## Cu$_2$C$_3$S$_3$ (space group P$\bar{1}$)
DFT (r2SCAN) results
nearest neighbours (C–C): 1.40 Å
nearest neighbours (C–S): 1.75 Å
nearest neighbours (Cu–S): 2.24 Å

## CuGaTeSe (space group Cc)
r2SCAN+rVV10 results
nearest neighbours (Cu–Se): 2.40 Å
nearest neighbours (Ga–Se): 2.44 Å
nearest neighbours (Cu–Te): 2.55 Å

## Ca$_2$AlWO$_6$ (space group P2$_1$/c)
r2SCAN+U results
nearest neighbours (Al–O): 1.89 Å
nearest neighbours (W–O): 1.92 Å
nearest neighbours (Ca–O): 2.32 Å

## Ti$_6$CN$_5$ (space group C2/m)
DFT (r2SCAN) results
nearest neighbours (Ti–C): 2.08 Å
nearest neighbours (Ti–N): 2.11 Å